| formula | space group | system | theory | remark | result |
|---|---|---|---|---|---|
| ScV4Al8 | I4/mmm | Zn substituting for Al (10-fold site), 1 in 16 | DFT-PBEsol | doubtful: it relaxed to a cell whose proportions differ from the given one's by over 8% | ΔE$_{sub}$ 0.62 eV |
| orthorhombic ClO$_{4}$Tl | - | (010) slab, 8.6 Å slab | r2SCAN+rVV10 | - | IP 7.50 eV |
| GaPd$_{2}$Sc | #194 | (10-10) slab, 11.1 Å slab | optB88-vdW | - | near-Fermi-level density of states (DOS, window half-width ≈ 0.2 eV) 0.665 states/eV per atom |
| InPRb | #12 | - | DFT-r2SCAN | - | unit-cell edge length a 11.38 Å; b 4.199 Å; c lattice constant 8.488 Å |
| η-Fe$_{5}$Si$_{3}$ | - | Pd-on-Fe substitution (Pd$_\text{Fe}$) (15-fold site), substitution level 1/20 | SevenNet-0 (machine-learned potential) | - | ΔE$_{sub}$ -0.49 eV |
| AuO$_{3}$Ra$_{2}$ | #71 | (001) slab, 13.4 Å slab | DFT-PBEsol | - | work function 1.49 eV |
| ordered Ge$_{0.6875}$Si$_{0.3125}$ | #8 | P-on-Ge substitution (P$_\text{Ge}$) (site 8 of 11), substitution level 1/33 | DFT-HSE06 | - | theoretical gap between the highest occupied and lowest unoccupied levels 0.000 eV |
| GeNi$_{3}$Si | #187 | (11-20) slab, 9.5 Å slab | DFT-PBEsol | - | surface energy 1.80 J/m² |